Calculated properties

| compound | symmetry | functional | remark | formation energy [eV atom⁻¹] |
|---|---|---|---|---|
| PbMg4Te2SSe2 | Cm, #8 | SOGGA | - | -0.9 |
| intermetallic WRuIr2 | Cmcm, #63 | HSE06 hybrid DFT | - | -0.4 |
| intermetallic PtAu2Cu4 | I4/mmm, #139 | vdW-DF-cx | - | 0.1 |
| MgGaBi | F-43m | DFT-LDA | - | 0.0 |
| InCdBiBr5Cl | P1, #1 | DFT (PBEsol) | - | -0.9 |
| PdIn4Sb | C2/m | r2SCAN meta-GGA | doubtful: it includes the strain energy of another functional's geometry | -0.1 |
| Zr4AlAsN2 | P-6m2 | PET-MAD-S 1.6 (machine-learned potential) | - | -1.4 |
| strontium calcium ruthenium hydride SrCaRuH6 | F-43m, #216 | PET-MAD-S 1.6+D3(BJ) (machine-learned potential) | - | -0.7 |